DFT results

- Ag2FeCuP2O8 (P-4), on the lattice of Ag2FeCuAs2O8: LDA density of states within about 0.4 eV of the Fermi level 0.370 states/eV per atom, spin polarisation near the Fermi level -34.84 %, largest spin moment on one atom 3.744 μB